Simulation summary

r2SCAN run on ordered Hf0.5Zr1.5N(10-11) surface in P-3m1 finished: surface formation energy = 1.90 J/m²
r2SCAN run on SrNdAlGeO6(10-1) surface in C2/c finished: surface formation energy = 1.47 J/m²
r2SCAN+rVV10 run on tetragonal Pt2Si(001) surface finished: surface formation energy = 1.85 J/m²
r2SCAN+U run on CuIrO2(10-12) surface in P63/mmc (remark: may be polar) finished: surface formation energy = 1.40 J/m²
r2SCAN run on Hf12C8As5 in P-6m2, (0001) surface finished: surface formation energy = 0.29 J/m²
r2SCAN run on K5La4HO8(001) surface in P-1 (remark: may be polar) finished: surface formation energy = 0.62 J/m²
r2SCAN+U+rVV10 run on TiO(SeO4) in P4/n, (101)-oriented surface finished: surface formation energy = 0.71 J/m²
r2SCAN run on LiPd2Al(111) surface in Fm-3m finished: surface formation energy = 1.33 J/m²
r2SCAN run on PbGeO4(100) surface in I41/a (remark: perhaps lowered by a distortion) finished: surface formation energy = 0.94 J/m²
r2SCAN run on RhGaAl2(11-20) surface in P63/mmc finished: surface formation energy = 1.06 J/m²
r2SCAN run on CoRuGa2(110) surface in Fm-3m finished: surface formation energy = 1.70 J/m²
r2SCAN run on Cu16Mg7PtSi8Se24S8(111) surface in Cm finished: surface formation energy = 0.47 J/m²
r2SCAN run on Bi2In3O5F5(10-2) surface in P-1 finished: surface formation energy = 0.66 J/m²
r2SCAN+rVV10 run on ordered GeTe0.5Se0.5(10-14) surface in R3m finished: surface formation energy = 0.35 J/m²
r2SCAN+rVV10 run on SnGe5(11-1) surface in P-1 finished: surface formation energy = 1.18 J/m²
r2SCAN run on Rh3Sn(221) surface in Pm-3m finished: surface formation energy = 1.65 J/m²